Simulation summary

compound & space group & system & theory & remark & surface energy σ [J m⁻²] \\
\hline
orthorhombic inverse perovskite Sr$_3$SiO & - & (001) facet, 10.6 Å slab & SevenNet-0 (machine-learned potential) & doubtful & 0.25 \\
Ba2Au5Ga & I4mm & (100) surface, 16.3 Å film & r²SCAN & - & 0.66 \\
hexagonal Y$_3$NiIn$_5$ & P$\bar{6}$2m, hexagonal & (10$\bar{1}$0) facet, 19.1 Å slab & GGA-PBEsol & - & 1.06 \\
monoclinic Pd$_6$ZnIn$_5$ & C2/m, monoclinic & (010) facet, 20.5 Å slab & LDA & doubtful: it includes the strain energy of another functional's geometry & 1.14 \\
Fr2WBr6 & No. 225 & (111) face, 12.3 Å film & r²SCAN & - & 0.09 \\
tetragonal AgCuTl$_2$Cl$_6$ & I4/mmm, tetragonal & (100) facet, 13.7 Å slab & GGA-PBEsol & - & 0.24 \\
SmPdP & P63/mmc & (11-20) surface, 4.1 Å film & r²SCAN & - & 1.29 \\
trigonal Fe$_2$Co$_2$PtNi & P$\bar{3}$m1, trigonal & (11$\bar{2}$0) facet, 8.1 Å slab & r²SCAN & - & 2.30 \\